First-principles data

## AlIn5N6 (P3m1), +0.75% equibiaxial strain in (0001)
PBEsol+D3 results
energy relative to the unstrained structure: 1.211 meV per atom
mean biaxial stress (tension positive): 1.782 GPa

## Si2SrTi2 (P-3m1)
r²SCAN results
remark: doubtful: it includes the strain energy of another functional's geometry
ΔE_f: -0.3 eV per atom